Calculated properties

- gas-phase oxidative addition MoCp2 + N2H4 → Mo(NH2)2Cp2: ωB97X-D3(BJ) Mo partial charge in the first reactant (Hirshfeld scheme) 0.36 e, reacting N–N bond distance in reactant 2 1.42 angstrom, Mayer bond order (MBO) of the second reactant's reacting N–N bond 1.08, net atomic charge of the reacting N in reactant 2 by Hirshfeld partitioning -0.23 e